Compound & System & Functional & Remark & Highest temperature of the ALD window (scanned from 50 to 400 °C) [°C] \\
\hline
Rh growth on Rh(211) by thermal ALD with alternating pulses of Rh(C2H4)2(acac) and N2H4 & doses: 10 Pa for 2 s then 100 Pa for 10 s, with 5 s purges, acac: acetylacetonate & a mean-field microkinetic model on rev-vdW-DF2 (worse than guessing on published processes) & this model missed its lab check; every site acts as a step edge in the model; the model has no sink for the precursor's carbon, so any that stays limits growth; no sign that the precursor is stable; the precursor may go on decomposing, so the real window may end far lower; the film may be impure; the window has gaps & 400 \\